We ran N12-SX on In2TiF6 (P-3m1) (+2.4% uniaxial strain parallel to [1-100]) and found that its calculated smallest direct gap is 3.866 eV.

We ran GGA-PBEsol on Zn5In2Se8 (I-4m2) and found that its electron effective mass is 0.10 m_e.

When infinite-layer nickelate GdNiO2 is calculated with HISS, the magnetic moment is 2.00 μB/atom.

We ran TASK on Mo5Al2C2N (R-3m) (at 15 gigapascals) and found that its density of states within about 0.2 eV of the Fermi level is 0.783 states/eV per atom.

When CsNa2AsO4 (I-42m) is calculated with PET-MAD-S 1.6 (machine-learned potential), the elastic constant C44 is 12.61 GPa, the Poisson's ratio (Hill average) is 0.327, the longitudinal speed of sound in a polycrystal is 4.236 km/s, the transverse speed of sound in a polycrystal is 2.148 km/s and the elastic Debye temperature is 280.8 K.

When Ti8Co7Ir (I4/mmm) (at 4 gigapascals) is calculated with HSE, the magnetic moment is 0.44 μB/atom.

In the lab, unstrained BiFeO3 (perovskite, R3c) shows an ordered moment of 3.7 μB (for Fe, neutron diffraction). When rhombohedral BiFeO3 (R3c) (+5.4% shear strain between [0001] and [11-20]) is calculated with vdW-DF-cx, the largest spin moment on one atom is 3.696 μB.

We ran PET-OMat-S (machine-learned potential) on Ag12Ga3Sn (P4/mmm) and found that its elastic constant C44 is 29.94 GPa, its Poisson's ratio (Hill average) is 0.408, its longitudinal speed of sound in a polycrystal is 3.240 km/s, its transverse speed of sound in a polycrystal is 1.278 km/s and its elastic Debye temperature is 164.4 K.

When C8H14O4 (P1) (under biaxial strain of -1% in the (010) plane) is calculated with rVV10 (remark: doubtful: the cell may not be fully relaxed), the electron effective mass is 6.64 m_e.

When Li5NBr2 (Immm) (+1.5% biaxial strain in the (001) plane) is calculated with MACE-MPA-0 (machine-learned potential), the energy relative to the unstrained cell is 1.531 meV/atom and the mean in-plane stress, positive in tension is 0.928 GPa.

We ran GGA-PBEsol on CsRbNaAs (P63mc) (at 2 GPa) and found that its electron effective mass is 0.15 m_e.

We ran GGA-PBEsol on GdCdGa (P63/mmc) and found that its calculated band gap is 0.00 eV.

We ran SCAN on CaZrPb2O6 (F-43m) and found that its volume is 14.5 Å³/atom.

We ran HSE on TiPdNi2Ge2 (P4mm) and found that its bulk modulus is 156 GPa.

We ran GGA-PBEsol on Cs2UO2Br4 (cesium uranyl bromide) (C2/m) and found that its bulk modulus is 13 GPa.

When CsZnP (P-6m2) (-1.6% uniaxial strain parallel to [1-100]) is calculated with r²SCAN, the volume is 28.0 Å³/atom.

We ran DFT-LDA on NbMn8Co3 (P3m1) and found that its density of states within about 0.4 eV of the Fermi level is 1.390 states/eV per atom, its spin polarisation near the Fermi level is 4.71 % and its largest spin moment on one atom is 1.051 μB.

We ran HSE on MnFe5GeGa (Amm2) (remark: doubtful) and found that its volume is 13.5 Å³/atom.

We ran evGW0@r²SCAN on ZnPb3O4 (Amm2) and found that its calculated smallest direct gap is 1.135 eV and its median energy of the optical transitions is 5.414 eV.

When wurtzite-derived Zn2PN3 (+1.2% uniaxial strain parallel to [100]) is calculated with GLLB-SC, the electron effective mass is 0.33 m_e.

When C7H5NS5 (P-1) is calculated with r²SCAN+D3(BJ), the longest distance from S to its first shell of neighbours is 1.703 Å.

We ran MACE-MPA-0 (machine-learned potential) on LaNi2SiN (Cmcm) and found that its bulk modulus is 111 GPa.

We ran HSE on Sn2ZrPbO6 (P4mm) (at 5 gigapascals) and found that its calculated smallest direct gap is 3.303 eV.

We ran DFT-LDA on Nb2SSeTe2 (P3m1) (P3m1 ordering, 27% unlike pairs) and found that its density of states within about 0.4 eV of the Fermi level is 0.800 states/eV per atom.